[r²SCAN+D3(BJ)+SOC] La4Y2Ge3Se3 (space group C2/m): density of states within about 0.4 eV of the Fermi energy = 0.313 states/eV per atom